First-principles data

Calculations on CsAuS2 (P4/mbm, No. 127) with BEEF-vdW (remark: without LO-TO splitting) yield a highest Γ-point phonon frequency of 303 cm^-1.
With DFT (PBEsol), we obtain for SrAg2In (F-43m) a cell volume per atom of 23.1 Å³ per atom.
Calculations on Ca2ZnNAs (P21/m, No. 11) with PET-OMat-S (machine-learned potential) yield an enthalpy of formation of -0.89 eV/atom.
With HSE06 hybrid DFT, we obtain for LiAlI4 (I-4) (-0.5% biaxial strain in the (100) plane) a unit-cell edge length c of 11.34 Å, a theoretical density of 3.458 g/cm3, an average nearest-neighbor distance ⟨dNN⟩ of 2.590 Å, a minimum first-shell coordination distance d_min of I of 2.550 Å, a distance from iodine to the furthest atom in its first coordination sphere of 2.794 Å and a strain perpendicular to the (100) plane of 0.699 %.
Calculations on Sr3HgF8 (Pm-3m, No. 221) with r2SCAN meta-GGA yield a bulk modulus B0 of 82 GPa.
Calculations on chalcopyrite AgAlSe2 (-1% uniaxial strain along [100]) with PET-OMAD-S (machine-learned potential) yield a total energy per atom referenced to zero strain of 0.226 meV atom⁻¹ and a longitudinal stress in uniaxial tension (+) or compression (−) of -0.302 GPa.
Calculations on CsBiS2 (R3m, No. 160) with DFT (PBEsol) yield a calculated lowest direct band-gap energy E_dir of 1.474 eV. Experiment gives CsBiS2 (β, CsSbS2 type, P21/c) a band gap of 1.43 eV.
With HSE06 hybrid DFT, we obtain for TaNbV2C3 (R3m) a DOS near EF (about ±0.2 eV) of 0.259 states/eV per atom.
Calculations on Mn2OsSn (F-43m, No. 216) with DFT (PBEsol) (remark: doubtful) yield a DOS near EF (about ±0.2 eV) of 0.515 states/eV per atom, an avg. Fermi velocity vF of 2.261 10⁵ m/s, a DOS spin polarization near EF of 89.27 %, a G_VRH of 92.35 GPa, an E_VRH of 240.3 GPa and an elastic stiffness c11 of 274.8 GPa.
Calculations on Ti4Cr (I4/m, No. 87) with DFT (PBEsol) yield a DOS near EF (about ±0.2 eV) of 1.410 states/eV per atom, a G_VRH of 39.99 GPa, an E_VRH of 108.5 GPa, an elastic stiffness c11 of 172.1 GPa, an elastic stiffness c12 of 104.3 GPa and an elastic stiffness c13 of 87.00 GPa.
Calculations on Hf2CrN (Immm, No. 71) with MN15-L yield a DOS near EF (about ±0.2 eV) of 0.631 states/eV per atom, an avg. Fermi velocity vF of 3.082 10⁵ m/s, a DOS spin polarization near EF of 26.02 % and a largest on-site spin moment of 2.822 Bohr magnetons.
With SevenNet-0 (machine-learned potential), we obtain for In4BAs4Sb (R3m, No. 160) an elastic stiffness c44 of 10.28 GPa, a Poisson's ratio (Voigt–Reuss–Hill average) of 0.433, an empirical Vickers hardness estimate of 0.971 GPa, a vL (polycrystal) of 3.173 km s⁻¹, a transverse acoustic velocity vT in polycrystalline form of 1.092 km s⁻¹ and a Debye temperature from elastic constants of 122.6 K.
Calculations on TaIrCo (P63/mmc) with WC yield a calculated energy band gap of 0.00 eV.
With DFT (PBEsol), we obtain for Pb2Sn2HgS5 (Cm, No. 8) (-0.75% biaxial strain in the (010) plane) a cell volume per atom of 24.3 Å³ per atom.
With DFT (PBEsol), we obtain for Ba4Mg2BiAsSb2 (Pm, No. 6) a min. optical phonon freq. at Γ (imag. as negative) of 43.95 cm^-1.
Calculations on Na5BiF8 (C2/m) with SevenNet-0 (machine-learned potential) (remark: without LO-TO splitting) yield a highest Γ-point phonon frequency of 393 cm^-1.
Calculations on SnGe2Pb2 (Imm2, No. 44) with DFT-LDA yield an enthalpy of formation of 0.18 eV/atom.
With DFT (PBEsol), we obtain for RuRh2Al3 (P4/mmm) (on the lattice of RuCo2Al3) a ρab (phonon-limited, 300 K) of 4.269 uOhm cm, a phonon-limited electrical resistivity ρc at 300 K of 3.610 uOhm cm, a dimensionless electron–phonon coupling λel-ph of 0.134 and an electronic mean free path at T = 300 K of 45.15 nm.
With PET-OMAD-S (machine-learned potential), we obtain for LiAlS2 (P-3m1, No. 164) a cell volume per atom of 15.6 Å³ per atom.
Calculations on MgCN2 (P63/mmc, No. 194) (+4.5% shear strain between [1-100] and [0001]) with QSGW yield a calculated lowest direct band-gap energy E_dir of 7.103 eV.
With LC-ωPBE, we obtain for B1 PbSe a calculated lowest direct band-gap energy E_dir of 4.276 eV. In experiments on PbSe (Fm-3m), the smallest direct gap is 0.29 eV (rocksalt, 300 K).
Calculations on V3Cr (P4/mmm, No. 123) with r2SCAN meta-GGA (remark: without LO-TO splitting) yield a highest Γ-point phonon frequency of 302 cm^-1.
With r2SCAN meta-GGA, we obtain for Na2In2TeSe3 (C2) (on the lattice of Ag2In2TeSe3) an average nearest-neighbor distance ⟨dNN⟩ of 2.629 Å and an average nearest-neighbor distance at the 4-coordinate Na site of 2.791 Å.
With DFT (PBEsol), we obtain for GaAl2BN4 (I-42m, No. 121) (at 3 GPa) an orientationally averaged refractive index in the long-wavelength limit of 2.278 and a double refraction (ne − no) of -0.050.